## Y3Ge2 [#127], (1 0 1) face, 7.3 Å thick film
r2SCAN+SOC results
density of states within about 0.2 eV of the Fermi level: 0.834 states/eV per atom

## FeCoNi3 [Cmcm], (001) surface, 13.9 Å film
LDA results
density of states within about 0.2 eV of the Fermi level: 1.042 states/eV per atom
spin polarisation near the Fermi level: -64.93 %
largest spin moment on one atom: 3.024 μB

## Ti3FeRh2 [#123], (1 0 1) face, 11.2 Å thick film
HISS results
density of states within about 0.2 eV of the Fermi level: 0.308 states/eV per atom

## Zr5NiZn4 [P4/mmm], (110) surface, 9.2 Å film
r²SCAN results
density of states within about 0.2 eV of the Fermi level: 0.951 states/eV per atom

## AuBi, slab model of the (10-10) surface, ~12 Å thick, outermost Bi replaced by Sn
LDA results
density of states within about 0.2 eV of the Fermi level: 0.362 states/eV per atom

## RuPd2NiGe2 [#137], (1 0 0) face, 3.7 Å thick film
HSE06 results
density of states within about 0.2 eV of the Fermi level: 0.395 states/eV per atom
spin polarisation near the Fermi level: -18.26 %
largest spin moment on one atom: 0.901 μB

## Ti5Pt4Pd [P4/mmm], (110) surface, 7.9 Å film
vdW-DF2 results
density of states within about 0.2 eV of the Fermi level: 1.250 states/eV per atom

## W2IrRh, slab model of the (110) surface, around 8 Å in thickness
HSEsol results
density of states within about 0.2 eV of the Fermi level: 0.731 states/eV per atom

## RhPdZnGa, slab model of the (110) surface, ~8 Å thick, outermost Ga replaced by Al
HSE06 results
remark: doubtful
density of states within about 0.2 eV of the Fermi level: 0.299 states/eV per atom

## SrMg2PtSi [#107], (1 0 0) face, 4.4 Å thick film
r2SCAN+D3(BJ) results
remark: doubtful
density of states within about 0.2 eV of the Fermi level: 0.424 states/eV per atom

## NiSi [C2/m]
r2SCAN+rVV10 results
density of states within about 0.2 eV of the Fermi level: 0.285 states/eV per atom
mean Fermi velocity: 6.976 10⁵ m/s

## TiRu2Si, slab model of the (110) surface, ~15 Å thick, outermost Si replaced by Pb
WC results
density of states within about 0.2 eV of the Fermi level: 0.468 states/eV per atom

## YbCr2Si2 [#139], (1 0 0) face, 7.4 Å thick film
PBEsol+SOC results
remark: doubtful; 4f moments left out
density of states within about 0.2 eV of the Fermi level: 0.912 states/eV per atom
largest spin moment on one atom: 2.109 μB
largest orbital moment on one atom, in size: 0.022 μB

## SnAu [Pm-3m], (110) surface, 14.8 Å film
r²SCAN results
density of states within about 0.2 eV of the Fermi level: 0.424 states/eV per atom

## YPdGa2 [#63]
vdW-DF2 results
density of states within about 0.2 eV of the Fermi level: 0.460 states/eV per atom

## Pd4Au7 [#2], (1 0 0) face, 9.6 Å thick film
OFR2 results
density of states within about 0.2 eV of the Fermi level: 0.474 states/eV per atom

## ordered Ta0.5Nb0.5W [#123], (1 1 0) face, 9.1 Å thick film
r²SCAN results
density of states within about 0.2 eV of the Fermi level: 0.801 states/eV per atom

## Y4TaN5 [#79], (1 1 0) face, 10.5 Å thick film
HSE06 results
density of states within about 0.2 eV of the Fermi level: 0.337 states/eV per atom

## Zr2PdGa [#123], (1 1 0) face, 10.7 Å thick film
HSE06 results
density of states within about 0.2 eV of the Fermi level: 0.498 states/eV per atom

## Zr3Ta2C5, slab model of the (100) surface, approximately 14 Å thick, {211} in cubic notation
HISS results
density of states within about 0.2 eV of the Fermi level: 0.286 states/eV per atom

## Nb2VSe4 [#12]
PBEsol results
remark: not the ground state
density of states within about 0.2 eV of the Fermi level: 0.440 states/eV per atom
spin polarisation near the Fermi level: 30.45 %
largest spin moment on one atom: 1.819 μB

## AgSn2Bi [Cmcm], (001) surface, 4.3 Å film
LDA results
density of states within about 0.2 eV of the Fermi level: 0.460 states/eV per atom

## Sc2Pt5Zn [#55], (1 0 0) face, 13.9 Å thick film
PBEsol results
density of states within about 0.2 eV of the Fermi level: 0.322 states/eV per atom

## Cu2Ni3Sn2 [#8], (0 1 0) face, 3.9 Å thick film
PBEsol results
density of states within about 0.2 eV of the Fermi level: 0.888 states/eV per atom

## Sc3RhCu2, slab model of the (10-10) surface, ≈8-Å-thick layer, film plane {211} in the underlying cubic frame, outermost Cu exchanged for Ni
HSE06 results
density of states within about 0.2 eV of the Fermi level: 0.619 states/eV per atom

## TiTa2NbC4 [#123]
mTASK results
remark: doubtful
density of states within about 0.2 eV of the Fermi level: 0.306 states/eV per atom

## Ni5Ge [#12]
r²SCAN results
density of states within about 0.2 eV of the Fermi level: 0.922 states/eV per atom
spin polarisation near the Fermi level: -53.94 %
largest spin moment on one atom: 0.489 μB

## Rh4CoNi5 [C2/m]
r2SCAN+rVV10 results
density of states within about 0.2 eV of the Fermi level: 0.899 states/eV per atom
spin polarisation near the Fermi level: -50.50 %
largest spin moment on one atom: 2.195 μB

## YScPd4Sn2 [#166], (11-20) face, 11.6 Å thick film
LDA results
density of states within about 0.2 eV of the Fermi level: 0.489 states/eV per atom

## VTlF2 [R-3m], (11-20) surface, 8.2 Å film
HSE06 results
remark: doubtful
density of states within about 0.2 eV of the Fermi level: 0.145 states/eV per atom

## BaPdGe [#198], (1 1 0) face, 14.3 Å thick film
rev-vdW-DF2 results
density of states within about 0.2 eV of the Fermi level: 0.408 states/eV per atom

## PdAuAg, slab model of the (100) surface, thickness t ≈ 9 Å (ordered-cell indices), Mg substitution at the outermost Ag sites
PBEsol results
density of states within about 0.2 eV of the Fermi level: 0.411 states/eV per atom